Calculated properties

tantalum nitride (P-62m), vacancy-mediated migration of Pt, on Ta's site, paired with a vacancy of Ta | RPBE on r2SCAN geometries (remark: the same calculation in r2SCAN missed its lab check; may not be converged with the cell's size) | activation energy of diffusion at a fixed vacancy concentration 3.37 eV